compound & symmetry & functional & remark & computed E_g^opt (G0W0+BSE) [eV] \\
\hline
orthorhombic BaZn2O3 & Immm & G0W0 with the Wannier-Mott model (from r2SCAN) & estimated for the indirect exciton, with the direct one at 3.94 eV, and with the binding by the Wannier-Mott model & 3.37 \\